Computed values

* amorphous ternary oxide containing gallium and zinc in a mole ratio of 5 to 1, O atom (bonded to 2 Ga and 1 Zn; 3.32 Å from the defect) at an O vacancy holding two H (charge 0; as two H on metals; the missing O was bonded to 3 Ga; nearest metals Ga at 1.7 Å, Ga at 1.9 Å, Ga at 2.1 Å, Zn at 2.9 Å and Ga at 3.0 Å): LAK on r²SCAN geometries (remark: such values missed their lab check; a learned potential made the glass) quadrupole coupling C_Q of ¹⁷O 4.66 MHz